Ti6Ga2O (space group Fm-3m); MACE-MPA-0 (machine-learned potential); B0 153 GPa